Task: estimate the rVV10 result for Xe (P63/mmc) (at 1.5 GPa).
Answer: hole effective mass mh* harmonically averaged over directions 0.993 m0

Task: estimate the r²SCAN result for Pd2S3 (No. 148) (remark: doubtful).
Answer: lattice parameter c 17.05 Å

Task: estimate the SevenNet-l3i5 (machine-learned potential) result for Hg4Se4TeZn (No. 44).
Answer: ΔEf -0.27 eV/atom

Task: estimate the optB88-vdW result for C28H10F8S4 (P21/c) (remark: doubtful).
Answer: hole effective mass mh* harmonically averaged over directions 2.138 m0